First-principles data

Task: estimate the r2SCAN+D3(BJ) result for the point defect Nb<sub>W</sub> (site 3 of 3) in W<sub>3</sub>TaS<sub>4</sub>Se<sub>4</sub> [Pm, no. 6] (substitution level 1/6).
Answer: cell length a 5.705 Å, b-axis lattice constant 3.299 Å, cell parameter along the c axis 12.68 Å, mean dopant–neighbour distance over the 6 closest atoms 2.510 Å and change in cell volume per atom 1.030 %

Q: What does PBEsol+D3(BJ) give for an atomically thin sheet of Bi<sub>2</sub>O<sub>2</sub>ClBr [P4mm, no. 99] (2-layer stack) (remark: doubtful)?
A: The ionization potential (IP) is 7.5 eV.

Task: estimate the mBEEF result for the point defect V<sub>Zr</sub> (q = 0) in Al<sub>2</sub>Ta<sub>3</sub>ZrC<sub>2</sub> [P3m1, no. 156] (cell size N<sub>atoms</sub> = 32).
Answer: electronic density of states near the Fermi level (within about 0.4 eV) 0.312 states/eV per atom

Q: What does MS0 give for Pt substituting for Nb (12-fold site) in Nb5Se4 [I4/m] (10% Pt)?
A: The electronic density of states near the Fermi level (within about 0.4 eV) is 0.489 states/eV per atom.

Q: What does DFT-HSE06 give for the (100) MoW<sub>3</sub>V<sub>3</sub> surface [P-1, no. 2] (film 9.2 angstroms in thickness)?
A: The calculated electronic band gap is 0.0 eV.

Q: What does DFT-r2SCAN give for the point defect Al<sub>i</sub> (q = 0) in AlPd<sub>5</sub>Nb [P4/mmm, no. 123] (28-atom cell, chemical potentials of the pure elements)?
A: The formation energy E<sub>f</sub> is -0.4 eV.

Task: estimate the DFT-HSE06 result for P substituting for Ge (site 3 of 6) in SnSi3CGe3 [Pm] (1 in 12).
Answer: substitution energy E<sub>sub</sub> -0.1 eV

Q: What does DFT (LDA) give for AlGa<sub>2</sub>P<sub>3</sub> [Cc, no. 9]?
A: The calculated smallest direct gap is 1.746 eV.

Task: estimate the PET-OMat-S (machine-learned potential) result for AlFeMn [P4/nmm, no. 129] (remark: without LO-TO splitting).
Answer: highest optical phonon frequency at Γ 347 cm⁻¹

Q: What does HSE06+D3(BJ) give for the point defect Ti<sub>Ga</sub> in GaS [R-3m, no. 166] (25% Ti doping) (remark: doubtful)?
A: The net spin magnetic moment per cell is 0.125 Bohr magnetons and the highest spin magnetic moment among all atomic sites is 0.063 Bohr magnetons.

Task: estimate the DFT-PBEsol result for Pd<sub>2</sub>MoSi<sub>3</sub> [Pmc2<sub>1</sub>, no. 26].
Answer: Debye temperature from elastic constants 480.1 K

Task: estimate the DFT-r2SCAN result for Al<sub>2</sub>PdIr<sub>2</sub>FeTi<sub>2</sub> [P-4m2, no. 115].
Answer: cell length a 4.242 Å and cell parameter along the c axis 6.219 Å

Task: estimate the optB88-vdW result for Zr<sub>3</sub>Hf<sub>2</sub>InN<sub>4</sub> [C2/m, no. 12].
Answer: calculated electronic band gap 0.0 eV

Task: estimate the DFT-r2SCAN result for the (110) CuPt surface [Pmc2<sub>1</sub>, no. 26] (film 4.5 angstroms in thickness) (remark: doubtful).
Answer: electronic density of states near the Fermi level (within about 0.2 eV) 0.715 states/eV per atom

Q: What does DFT-r2SCAN give for the (11-20) surface of Nb2WTiC4 [R3m] (6.2 Å film)?
A: The surface formation energy is 3.1 J m⁻².

Q: What does DFT-PBEsol give for the point defect Ir<sub>Co</sub> in Heusler GaCo<sub>2</sub>V (6.25% Ir doping) (remark: doubtful: the average over energy may be far from the value at the Fermi level itself, and can even change the other way)?
A: The electronic density of states near the Fermi level (within about 0.4 eV) is 0.759 states/eV per atom.

Q: What does BEEF-vdW give for the point defect W<sub>Mo</sub> (q = 0) in MoW<sub>2</sub>Ge<sub>2</sub>Si<sub>4</sub> [I4mm, no. 107] (cell size N<sub>atoms</sub> = 36)?
A: The electronic density of states near the Fermi level (within about 0.4 eV) is 0.172 states/eV per atom.

Task: estimate the PET-OMat-S (machine-learned potential) result for Nb2O5 [C2/m] (remark: doubtful: a label or description may not fit the structure that was computed).
Answer: bulk modulus 56 GPa

Task: estimate the HISS result for Nb<sub>13</sub>Ta<sub>3</sub> [Amm2, no. 38].
Answer: electronic density of states near the Fermi level (within about 0.4 eV) 1.125 states/eV per atom

Q: What does DFT-r2SCAN give for the point defect Si<sub>Ga</sub> (site 4 of 4) in Al<sub>3</sub>Ga<sub>4</sub>ScN<sub>8</sub> [Cm, no. 8] (substitution level 1/8)?
A: The cell length a is 11.67 Å, the b-axis lattice constant is 3.173 Å, the cell parameter along the c axis is 11.02 Å, the mean dopant–neighbour distance over the 4 closest atoms is 1.775 Å and the change in cell volume per atom is -0.994 %.

Task: estimate the DFT-r2SCAN result for the point defect Ni<sub>Ti</sub> in NiAs-type TiSe [P6<sub>3</sub>/mmc, no. 194] (substitution level 1/18).
Answer: substitution energy E<sub>sub</sub> 1.8 eV

Task: estimate the HSE03 result for the (100) surface of K3InBr4 [I4/mmm] (6.5 Å film).
Answer: calculated electronic band gap 3.7 eV

Task: estimate the DFT-r2SCAN result for AlGaFe<sub>2</sub> [Pm-3m, no. 221].
Answer: cell length a 5.870 Å

Task: estimate the DFT (LDA) result for a neutral O interstitial in TlGeSbBr6 [P312] (27-atom cell).
Answer: calculated largest eigenvalue gap in the neighborhood of the Fermi level 1.673 eV and calculated E<sub>LUMO</sub> − E<sub>HOMO</sub> 0.000 eV